Simulation summary

When PbSn2O3 [P4/nmm, no. 129] is calculated with PBE0@PBE, the calculated electronic band gap is 1.48 eV. We ran optB88-vdW on TiSnS4 [P-3m1, no. 164] (at the lattice parameters of HfSnS4) and found that its calculated electronic band gap is 0.34 eV. When Ni2AgSn [Fm-3m, no. 225] (under biaxial strain of +1.6% in the (111) plane) is calculated with DFT-PBE, the calculated electronic band gap is 0.00 eV. When ordered Sc0.5Al0.5N [Pna21, no. 33] is calculated with DFT-HSE06, the calculated electronic band gap is 3.80 eV. We ran DFT-HSE06 on SnGe3Si2N8 [Pm, no. 6] and found that its calculated electronic band gap is 3.45 eV. When LiMgPdCd [F-43m, no. 216] is calculated with DFT-PBE, the calculated electronic band gap is 0.00 eV. We ran HSE06@PBE on silver tantalate [R-3c, no. 167] and found that its calculated electronic band gap is 3.76 eV. When GeSi2O6 [C222, no. 21] (-0.5% uniaxial strain parallel to [100]) is calculated with HSE06@PBE, the calculated electronic band gap is 6.68 eV. We ran revPBE+SOC on bcc gold and found that its calculated electronic band gap is 0.00 eV. Experimentally, Au (Fm-3m) has a band gap of 0 eV (a metal, no gap). When Nb2TiWS8 [Cm, no. 8] is calculated with DFT-PBEsol, the calculated electronic band gap is 0.00 eV. When LaBiAl2O6 [I-42m, no. 121] is calculated with HSE06@PBE, the calculated electronic band gap is 3.91 eV. We ran DFT-PBEsol on ordered Ta0.6Nb0.4C [C2/m, no. 12] (ε_biax = +2.4% in the (010) plane, all other strains zero) and found that its calculated electronic band gap is 0.00 eV. We ran LAK on W3MoS2Se6 [P3m1, no. 156] (-1% uniaxial strain parallel to [1-100]) and found that its calculated electronic band gap is 0.82 eV. When WMoP3Bi [Cm] is calculated with DFT (LDA), the calculated electronic band gap is 0.00 eV. We ran DFT-r2SCAN on yttrium monoaluminate [R32, no. 155] (-1.2% uniaxial strain parallel to [1-100]) and found that its calculated electronic band gap is 4.91 eV. When platinum monosilicide [P63mc, no. 186] is calculated with PW91, the calculated electronic band gap is 0.00 eV. In the lab, PtSi (phase not stated) shows a band gap of 0 eV (metallic, no gap).